Simulation summary

a-Si₃N₄ with 4.3 NH₂/nm² and 4.3 NH/nm², etch step (*N)3Si(NH2) + HF(g) + H2O(g) → (*N)2SiF(NH2) + *NH + H2O(g) (HF breaking the Si-N back bond, with H2O as the proton's relay), Si site with initial Si-N bond lengths of 1.72, 1.75, 1.77 and 1.77 Å, cleavage of the 1.77 Å bond, 1.16 nm² surface cell | rev-vdW-DF2//r2SCAN+rVV10 (remark: r2SCAN+rVV10 missed its lab check on barriers; a higher saddle may lie on the way; a lower path may exist; its edge-sharing tetrahedra may be unusually reactive; one patch of a glass that a learned potential made; one site of one small amorphous model; the product has a lower form; the surface is metastable, as it has a lower form) | reverse barrier height measured from the adsorbed product state: 1.78 eV
hydroxylated hexagonal-phase La₂O₃ (0001) (OH coverage = 10.0 nm⁻²), reaction OH* + phenol → OPh* + H2O (surface group's replacement), surface supercell of 1.20 nm² | RPBE//r2SCAN+rVV10 (remark: not checked against measurements; a barrierless path may exist; a higher saddle may lie on the way; the product isn't quite the equation's; the saddle covers only a later part of the step; the saddle covers only part of the step) | backward barrier, largest climb from a minimum to a saddle: 0.10 eV
hydroxylated α-cristobalite SiO₂(101) surface with a single-silanol density of 4.9 OH/nm², etch step (*NH)2(*O)SiF + HF(g) + NH3(g) → (*NH)(*O)SiF2···*NH2 + NH3(g) (HF adding across the Si-N back bond, with NH3 as the proton's relay; NH in place of two of the site's O neighbours), cell area 1.63 nm² | ωB97M-V//r2SCAN+rVV10 (remark: r2SCAN+rVV10 missed its lab check on barriers; a higher saddle may lie on the way; the saddle covers only a later part of the step; the saddle covers only part of the step) | Ea,rev (from the adsorbed products): 0.21 eV
GaN(0001), with three Cl for every four top Ga atoms, etch step *GaCl + *N + HF(g) + HF(g) → *GaCl-F + *N-H + HF(g), where F is shared with Ga and Ga (HF splitting its H-F bond over GaCl and N, with a second HF as the proton's relay), at a site where one N atom starts bonded to Ga at 1.93, Ga at 1.94, Ga at 1.95, Ga at 1.98 Å, 1.05 nm² cell | r2SCAN+rVV10 (remark: not checked against measurements; a higher saddle may lie on the way; other bonds change too; the polar slab has an unscreened field; the product isn't quite the equation's; the saddle covers only a later part of the step; the saddle covers only part of the step) | reverse activation barrier relative to an intermediate: 0.78 eV
Ga dangling bond (back-bonds to two As and one O) near Al₂O₃ on In₀.₅Ga₀.₅As(001) with a cation-terminated surface, 0.5 Å into the In0.5Ga0.5As from interface 1, the upper cation-terminated (001) face of In0.5Ga0.5As against Al2O3, total charge 0, reaction: Ga-H + H2O → Ga-OH + H2 | RPBE (remark: one path at one site in one model; the products have a lower arrangement; not checked against measurements) | energy of the transition state relative to the final state: 1.11 eV | total-energy change from initial to final state: -0.02 eV
•Ga≡N3 defect near the Al₂SiO₅/GaN(0001) interface, 0.9 Å into the GaN from interface 1, the Ga face, (0001), of GaN against Al2SiO5, total charge 0, reaction: among the atoms of Ga• + H2, a step that breaks H-H and forms Ga-H | r2SCAN (remark: one path at one site in one model; a more direct path may be much lower; the end was held apart, and is no minimum; not checked against measurements) | energy of the transition state relative to the final state: 0.19 eV
H/Si(111) at a coverage of one H on every top-layer Si atom, etch step (*Si)SiI3 + I2(g) → *SiI + SiI4(g) (I2 breaking the last Si-Si back bond; once the site has reacted with 2 HI), in-plane cell area of 1.15 nm² | HSE06-D3(BJ)//r2SCAN+rVV10 (remark: r2SCAN+rVV10 missed its lab check on barriers; a higher saddle may lie on the way; a lower path may exist; may include the relief of strain in an etched pit; other bonds change too; the etchant has already bound at the start; the saddle covers only part of the step; the saddle may be that of another motion) | Ea,rev (from an intermediate): 2.66 eV
(2×1)-reconstructed Ge(100) surface with each dimer atom capped by a single F, etch step (*Ge)GeF3 + HCl(g) → *GeH + GeClF3(g) (HCl breaking the last Ge-Ge back bond; once the site has reacted with 2 F2), in-plane cell area of 1.28 nm² | r2SCAN+rVV10 (remark: this method missed its lab check on barriers; may include the relief of strain in an etched pit; other bonds change too) | reverse barrier height measured from the adsorbed product state: 0.48 eV
Si-centred dangling bond with O₂Si back-bonds near the interface of SiO₂ grown on Si(111), 1.4 Å into the amorphous SiO2 from interface 1, total charge +1, reaction: Si-H → bare Si + H in a nearby bond | HSE06 (remark: one path at one site in one model; this method missed its lab check) | energy of the transition state relative to the final state: 0.47 eV
otherwise clean Si₀.₅Ge₀.₅(001)(2×1) of an unrelaxed epilayer lattice-locked to silicon, −2.0% biaxial strain, reaction Si2H5* → SiH2* + SiH3* (decomposition of an adsorbed fragment; the group's SiH3 moves to a surface Si atom that is two bonds from its site, and its Si atom bonds to a surface Ge atom that is two bonds from its site) at the two atoms of one dimer (Si-Si2H5 and Si-H), surface supercell of 2.36 nm² | r2SCAN+rVV10 (remark: this method missed its lab check on barriers; a lower path may exist; one random arrangement of the alloy; other bonds change too; the product isn't quite the equation's; the reference surface isn't in its lowest form) | ΔE‡_rev: 0.34 eV
hydroxylated w-ZnO(10-10) (3.0 terminal OH, 3.0 bridging OH and 3.0 H₂O per nm²), reaction O-H* + Zr(NMe2)4 → O-Zr(NMe2)3* + HNMe2 (first ligand exchange), surface supercell of 1.34 nm² | rev-vdW-DF2//r2SCAN+rVV10 (remark: r2SCAN+rVV10 missed its lab check on barriers; a barrierless path may exist; a higher saddle may lie on the way; a lower path may exist; the saddle covers only a later part of the step; the saddle covers only part of the step) | activation energy of the reverse reaction starting from the adsorbed products: 0.21 eV